Calculated properties

Cd4SnGe3As8 in C2 by HSE06 (remark: doubtful: it includes the strain energy of another functional's geometry) -> energy of mixing ΔE_mix (reference states: CdSnAs2 and CdGeAs2, both in space group I-42d) 5.130 meV/atom